cubic Cu$_{3}$B$_{7}$O$_{13}$Br boracite, absolute temperature 300 K; r2SCAN; 50% thermal conductivity accumulation frequency 96 cm-1; 90% thermal conductivity accumulation frequency 681 cm-1
NbOBr$_{3}$ [P$\bar{4}$2$_{1}$m, tetragonal], p-type transport; HSE06 + spin-orbit coupling; Seebeck coefficient (1e+18 cm⁻³ doping, 600 K) 757 μV/K; Seebeck coefficient (1e+19 cm⁻³ doping, 600 K) 558 μV/K; Seebeck coefficient (1e+20 cm⁻³ doping, 600 K) 361 μV/K; Seebeck coefficient (1e+21 cm⁻³ doping, 600 K) 169 μV/K